Simulation summary

r2SCAN run on H_i in a-In-Ga-Zn-O (In:Ga:Zn = 2:2:1), charge -1, with H bonded to Ga at 1.67 Å, Zn at 1.68 Å, and 2.42 Å from the nearest O (remark: a learned potential made the glass; this method's wavenumbers just missed their lab check) finished: highest harmonic wavenumber of H = 1672 cm-1, Bader charge of H = -0.46 e
r²SCAN+rVV10 run on Rh_6 cluster on Ru(0001) with a 1/4 ML (2×2) O overlayer in hcp hollow sites, unreacted with the surface (remark: this method missed its lab check; a larger cell may hold a lower, longer shape; rests on an intact structure that is metastable against reacting with the surface; the slab's magnetism may be an artefact) finished: energy of the heaped or upright form less the flat-lying form = 1.22 eV
HSE06 on r²SCAN geometries run on GaP (space group F-43m, No. 216), 1/2[1-10](111) slip, in the shuffle set, with 2×10²⁰ free electrons per cm³ (remark: not checked against measurements) finished: unstable stacking fault energy (relaxed only along the normal) = 1503 mJ/m²
a collision-limit estimate on ωB97M(2)//PBE0-D3(BJ) with Lindemann falloff run on the gas-phase reaction Ta(CH3O)5 → Ta(CH3O)4 + CH3O (remark: not checked against measurements) finished: log10 of an upper bound on the rate constant in s⁻¹ (300 °C, in 100 Pa of N2) = -19.9
optB88-vdW//rev-vdW-DF2 run on hexagonal Laves phase HfAl2 finished: energy of formation = -0.43 eV per atom
r2SCAN run on amorphous InGaZnO4 generated with a cooling rate of 3 K/ps, Ga atom (bonded to 5 O; to 4 O without the defect; 3.32 Å from the defect) at an O vacancy (charge 0; the missing O was bonded to 2 In and 1 Zn; nearest metals Zn at 1.6 Å, In at 1.9 Å, In at 1.9 Å, Ga at 3.3 Å and Zn at 3.6 Å) (remark: such values missed their lab check; a learned potential made the glass) finished: quadrupole coupling C_Q of ⁷¹Ga = -12.4 MHz, field-gradient asymmetry η = 0.61
r²SCAN+rVV10 run on bare W(110) slab, reaction HfCp(NMe2)3 → C11H22HfN3* + H* (by C-H scission; HfCp(NMe2)3 = (cyclopentadienyl)tris(dimethylamido)hafnium) at a full inhibitor layer of 1-hexyne (bound by BuCCH → C6H9* + ½ H2; 5.4 per nm²), less one molecule per cell,, 1.48 nm² cell (remark: an unconfirmed saddle) finished: reacting C-H distance at the transition state = 1.80 Å, reacting H-W distance at the transition state = 1.94 Å, reacting C-W distance at the transition state = 3.60 Å
r2SCAN run on hydrogen interstitial close to the amorphous SiO2/amorphous InGaZnO4 interface, 0.6 Å into the amorphous InGaZnO4 from interface 2, bonded to 1 O at charge +1, bonded to 1 O at charge -1, Fermi level at the VBM of amorphous InGaZnO4, against H2 molecules (remark: one site in one model; its depth differs with its charge; not checked against measurements) finished: formation energy (charge +1) = -2.09 eV
r2SCAN run on amorphous InGaO_x (In/Ga = 3/1), O atom (bonded to 3 In; 3.26 Å from the defect) at an O vacancy holding one H (charge +1; as H on metal; the missing O was bonded to 1 In and 2 Ga; nearest metals Ga at 2.1 Å, In at 2.3 Å, Ga at 2.7 Å, Ga at 3.3 Å and In at 3.5 Å) (remark: such values missed their lab check; a learned potential made the glass) finished: quadrupole coupling C_Q of ¹⁷O = 5.83 MHz, field-gradient asymmetry η = 0.53
ωB97M-V//ωB97X-D3(BJ) run on gaseous GaCl2(NH3), name: amminedichlorogallium finished: Ga 4s share of the orbital emptied by vertical ionization = 38 %, Cl 3p share of the orbital emptied by vertical ionization = 28 %, Ga 4p share of the orbital emptied by vertical ionization = 22 %, share of the orbital emptied by vertical ionization that lies outside the free atoms' occupied shells = 7 %, root-mean-square radius of the orbital emptied by vertical ionization = 1.9 Å
r²SCAN ΔSCF on r²SCAN+rVV10 geometries run on bare Mo(110), surface Mo atom (bonded to 10 Mo, and to Si of the adsorbate; 0.1 Å above the adsorbate-free surface's top heavy atom) beside the adsorbed product of the step SiH2* → SiH* + H* (earlier: SiH4 dissociates at its bond to H, then the fragment gives H to the face), coverage 0.89 per nm² (remark: its lab check passed, but had no case like this; the product may have lower forms) finished: core-level Mo 3d5/2 binding energy (from the Fermi level, calibrated to one measured line) = 227.78 eV, core-level Mo 3d5/2 binding-energy shift (relative to the substrate's own line) = -0.11 eV, initial-state part of the Mo 3d5/2 shift (relative to the substrate's own line) = 0.02 eV, final-state (screening) part of the Mo 3d5/2 shift (relative to the substrate's own line) = -0.13 eV
r²SCAN+rVV10//rev-vdW-DF2 run on PtSi (space group Pnma, No. 62), (001) surface plane, outer planes as cut: Pt/Pt/Si/Si at depths of 0.0/0.7/1.3/2.3 Å, axes: 5.7 × 3.6 × 6.0 Å (remark: not checked against measurements) finished: work function = 5.07 eV [measured: PtSi (Pnma): work function 4.97 eV]
optB88-vdW//r²SCAN+rVV10 run on amorphous Si3N4 with 4.3 NH2 and 4.3 NH per nm², reaction [C5H7O2]* + Ru(cymene)(chd) → [C5H7O2]Ru(cymene)* + chd (Ru(cymene)(chd) = (1,3-cyclohexadiene)(p-cymene)ruthenium) at a full inhibitor layer of acetylacetone (enol) (bound by Hacac + NH2* → C5H7O2* + NH3; 3.4 per nm²), less one molecule per cell,, 1.16 nm² cell (remark: not checked against measurements; a spectator ligand has slipped on or left its metal; its edge-sharing tetrahedra may be unusually reactive; one patch of a glass that a learned potential made; the slab has a lower form) finished: reaction energy (from the separated reactants to the separated products) = 1.65 eV
rev-vdW-DF2 run on otherwise H-terminated Si0.5Ge0.5(001)-(2×1), band of the symmetric Si-H stretch of SiH3 bonded to Si (2 modes per cell) at the reacting site after the step Si2H6(g) → SiH3* + SiH3* (at the two atoms of one dimer (bare Si and bare Si)), 2.5 nm² cell (remark: not checked against measurements; the product may have lower forms) finished: infrared intensity (per cell, field normal to the surface) = 36 km/mol
HSE06 on r²SCAN+rVV10 geometries run on ZrO2:Y (Pca2₁, 6.25% cation-site substitution, 1.56% of O sites vacant for charge balance), stress-free, one quasi-random Zr30Y2O63 cell (remark: not checked against measurements) finished: calculated band gap (counting any defect levels) = 4.83 eV
r2SCAN run on bixbyite In2O3 (space group Ia-3, No. 206), Pb_In, charge +1, on the In site with 6 O at 2.13 to 2.23 Å (remark: such values missed their lab check, which had only other elements) finished: initial-state In 3d binding-energy shift from the perfect crystal (mean over 6 atoms 3.4 Å from the defect's centre) = 0.42 eV, initial-state In 3d binding-energy shift from the perfect crystal (one atom 3.9 Å from the defect's centre) = 0.33 eV